[DFT-r2SCAN] h-BN in No. 194, complex formed by N on the B site and a substitutional O impurity at the N site, -1 charge state, lattice parameters fixed at experimental values (remark: such values missed their lab check, which had only other elements): initial-state B 1s BE shift vs. the perfect crystal (avg. of 2 atoms, 2.0 Å from defect center) = -0.34 eV, initial-state B 1s BE shift vs. the perfect crystal (avg. of 2 atoms, 2.5 Å from defect center) = -1.04 eV, initial-state B 1s core-level binding energy shift relative to the pristine crystal for an atom 3.1 Å from the defect center = -1.30 eV, initial-state B 1s core-level binding energy shift relative to the pristine crystal for an atom 3.2 Å from the defect center = -1.30 eV, initial-state B 1s core-level binding energy shift relative to the pristine crystal for an atom 5.1 Å from the defect center = -0.82 eV